Calculated properties

r²SCAN gives ThOs4B4 (P42/n) a density of 14.91 g/cm³, an energy above competing phases of -47 meV/atom, a cohesive energy of 7.50 eV/atom and a states at Fermi level of 0.05 per eV per atom.